Computed values

Q: What does PBEsol give for rocksalt scandium bismuthide?
A: The calculated density is 8.055 g/cc, the mean nearest-neighbor separation is 2.969 Å, the a-axis lattice constant is 5.938 Å and the average Sc-site bond length (6 nearest neighbors) is 2.969 Å.
As measured, ScBi (Fm-3m) has a = 5.954 Å (NaCl type, X-ray diffraction).